crystal  space group  system  theory  remark  N(E) within ~0.4 eV of EF [states/eV per atom]
Ca2Sn4BiSb3  Pm  -  DFT-PBEsol  doubtful  0.456
triclinic Cu5SbAs2Se8  P1, no. 1  long dopant–dopant distance  DFT (LDA)  -  0.445